According to r²SCAN + Landauer transport, the fcc Cu(001)/O (15.6 atoms/nm²)/fcc Cu(001) interface (layers listed bottom to top, close-packed directions aligned) (remark: this method missed its lab check on sharp joins of pure metals; an idealized interface; it has moments that may be an artifact; a lower structure may exist) has a specific resistance of one spin channel alone (spin up) of 6.75 fΩ m² and a specific resistance of one spin channel alone (spin down) of 9.02 fΩ m².